free-standing HfO2 slab (parent phase: monoclinic P21/c, orientation: (-111), cation layers: 6), 2 H2O adsorbed on each face and 2 La for Hf with 1 V_O, all per 44 Å² cell, dopants in the first cation plane at a face by r²SCAN on r²SCAN+rVV10 geometries (remark: the same calculation in r2SCAN+rVV10 missed its lab check; includes a lasting rearrangement of the host) => relative energy of La at this site vs. the film center (negative if more stable here) -1.231 eV per La